First-principles data

We ran DD-r2SCAN on N replacing O (N_O) in anatase TiO2 (net spin 1 μB at charge +6 and 0 μB at charge +5, in a metastable form at charge +5) (remark: it has rearranged away from the named sites; one charge is never the lowest (negative U); an unsure charge correction; such values missed their lab check) and found that its vertical emission energy for radiative electron capture at charge state +6 is 0.28 eV and its vertical photoionization energy for electron emission from charge state +5 is 3.80 eV.